formula; case; functional; remark; shortest O–O bond length [Å]; max. O-O bond distance [Å]; z coordinate relative to the highest non-hydrogen atom of the slab without adsorbate [Å]
hydroxylated α-cristobalite SiO2(101) (single silanols, 4.9 OH/nm²); "O atom (in C4H10InO3; bonded to 2 O) of the adsorbed product of the step O-InEt2* + O3 → O-InEt(OOOEt)* (earlier: InEt3 binds at O-H and loses Et as C2H6), at a coverage of 0.61/nm²"; r2SCAN+rVV10; the product may have lower forms; 1.43; 1.45; 2.4